First-principles data

Formula	Symmetry	Case	Functional	Volume [Å³ per atom]
Ba₄BiSb	No. 107	-2.4% biaxial strain in the (001) plane	DFT-PBE	43.8